| crystal | space group | system | theory | remark | result |
|---|---|---|---|---|---|
| gaseous ZnEt(NMe2)⁻ | - | doublet, anion of: (dimethylamido)(ethyl)zinc | ωB97X-D3(BJ) | the ion is at best metastable | zero-point energy E<sub>ZP</sub> 3.907 eV |
| gaseous Mo(C4H6)(CO)3⁺ | - | doublet, cation of: (butadiene)tricarbonylmolybdenum | ωB97X-D3(BJ) | - | min. Hirshfeld spin pop., single carbonyl ligand 0.04; maximum Hirshfeld spin on an individual carbonyl ligand 0.16 |
| amorphous In-Ga oxide (In:Ga = 2:1) | - | Ga atom (bonded to 4 O; 2.72 Å from the defect) at an O vacancy holding one H (charge +1; as H on metal; the missing O was bonded to 2 In and 1 Ga; nearest metals In at 2.0 Å, In at 2.1 Å, Ga at 2.8 Å, In at 3.1 Å and Ga at 3.2 Å) | r²SCAN | such values missed their lab check; a learned potential made the glass; includes a lasting rearrangement of the glass | ⁷¹Ga quadrupolar coupling constant C_Q -20.1 MHz; EFG tensor asymmetry 0.27 |
| atomic O adsorbed on bare θ-TaN(0001), ending in Ta | - | coverage 1.12 per nm² | r2SCAN+rVV10 | this method missed its lab check; the surface is metastable, as it has a lower form | energy of adsorption, negative when adsorption is favorable -8.63 eV; adsorption energy per half O<sub>2</sub> molecule consumed, free O<sub>2</sub> as reference -5.80 eV |
| wurtzite ZnO | P6<sub>3</sub>mc | V<sub>Zn</sub>–Li<sub>Zn</sub>, charge -2, spin 1/2, about C1 symmetry, nucleus: O with 3 Zn at 1.93 to 1.94 Å and 1 Li at 1.96 Å, 2.95 Å from the atom with the most spin | r2SCAN on HSE06 geometries | in a test radical the isotropic part was over 25% off the all-electron value | ¹⁷O isotropic hyperfine coupling constant -8.12 MHz; anisotropic ¹⁷O hyperfine coupling constant b (A∥ = a + 2b) -7.35 MHz |
| amorphous gallium zinc oxide with Ga:Zn = 2:1 | - | - | TASK | a learned potential made the glass; this method's gaps are too narrow, to judge by measurements; larger cells give narrower gaps | calculated band gap counting localised tail states as part of the bands 2.99 eV |
| elementary step SiHN(CH<sub>3</sub>)<sub>2</sub>* + * → SiN(CH<sub>3</sub>)<sub>2</sub>* + H* on W(110) | - | - | optB88-vdW//rev-vdW-DF2 | the same calculation in rev-vdW-DF2 missed its lab check | transition-state energy relative to the adsorbed reactant 0.04 eV |
| Si_Ta substitutional defect in amorphous Ta<sub>75</sub>Si<sub>25</sub> | - | mean over sites | r²SCAN | not checked against measurements; a learned potential made the glass; sites were chosen for an easy hop of the host's atom | attractive interaction energy with a neighbouring Ta vacancy (negative if repulsive) 0.10 eV; migration barrier into a neighboring Ta vacancy 0.44 eV; vacancy-mechanism activation energy referenced to Ta self-diffusion, ΔE<sub>m</sub> − E<sub>b</sub> with E<sub>b</sub> positive for attraction -0.05 eV |
| C6H6 adsorbed on Co(0001) | - | - | optB88-vdW//rev-vdW-DF2 | the same calculation in rev-vdW-DF2 missed its lab check | E<sub>ad</sub> (negative = bound) -1.41 eV; formation energy relative to CH<sub>4</sub>(g) and H<sub>2</sub>(g) 4.87 eV |
| the reaction Ni(iPr-amd)2* → Ni(iPr-amd)* + iPr-amd* on Al/Ni-terminated NiAl(110) precovered with 0.6 iPr-amd per nm² | - | 1.64 nm² cell, iPr-amd: N,N'-diisopropylacetamidinate | optB88-vdW//rev-vdW-DF2 | the same calculation in rev-vdW-DF2 missed its lab check on clean surfaces' barriers; the barrier may be far too high, as the top wasn't joined to the reactant; any barrier to entering the layer is left out; no saddle, as the path falls straight to the products | maximum energy along the proposed reaction path, relative to the gas-phase reactant -1.19 eV |
| HF-mediated Si–O bond scission in the SiO<sub>2</sub> model cluster Si(OSiH<sub>3</sub>)<sub>2</sub>F-OSiH<sub>3</sub> in water | - | 3 further explicit waters, etchant at 1 mol/L, associative path | ωB97M-V/SMD//B3LYP-D4 | this method missed its lab check | ΔG‡ component at 25 °C from the electronic energy in vacuum -11.6 kJ mol⁻¹; continuum solvation contribution to the Gibbs energy of activation at 25 °C -5.4 kJ mol⁻¹; zero-point correction to the Gibbs free energy barrier at 25 °C 6.3 kJ mol⁻¹; thermal enthalpy correction to ΔG‡ (excluding ZPE) at 25 °C 2.2 kJ mol⁻¹; ΔG‡ − ΔH‡ at 25 °C (entropic term, −TΔS‡) 50.6 kJ mol⁻¹ |
| gaseous GeF2(OH)2⁺ | - | doublet, cation of: difluorodihydroxygermane | ωB97X-D3(BJ) | - | Hirshfeld charge on Ge 0.87 e; Hirshfeld atomic charge of each F -0.14 e; minimum Hirshfeld charge of any OH ligand 0.01 e; maximum Hirshfeld charge among the hydroxo ligands 0.39 e; spin population (Hirshfeld) of the germanium atom 0.02; Hirshfeld N<sub>α</sub> − N<sub>β</sub> for each F atom 0.00 |